Computed values

Q: What does transition-state theory on RPBE//r2SCAN+rVV10 give for the reaction O-SnMe3* + H2O → O-SnMe2(OH)* + CH4 (co-reactant's ligand exchange; following O-H* + SnMe4 → O-SnMe3* + CH4; the grafted Sn is bonded to one O of the surface) on α-cristobalite SiO<sub>2</sub>(101) surface with 4.9 single silanol groups/nm² (1.63 nm² supercell) (remark: r2SCAN+rVV10 missed its lab check on barriers)?
A: The decadic logarithm of the rate of passage over the barrier (s⁻¹ per empty site) starting from gas at 1 Torr and 100 °C is -12.6, the decadic logarithm of the rate of passage over the barrier (s⁻¹ per empty site) starting from gas at 1 Torr and 200 °C is -9.5, the decadic logarithm of the rate of passage over the barrier (s⁻¹ per empty site) starting from gas at 1 Torr and 300 °C is -7.5, the decadic logarithm of the rate of passage over the barrier (s⁻¹ per empty site) starting from gas at 1 Torr and 400 °C is -6.0, the common logarithm of the rate coefficient in s⁻¹ for reaction from the adsorbed state at T = 100 °C is -4.2 and the common logarithm of the rate coefficient in s⁻¹ for reaction from the adsorbed state at T = 200 °C is -0.6.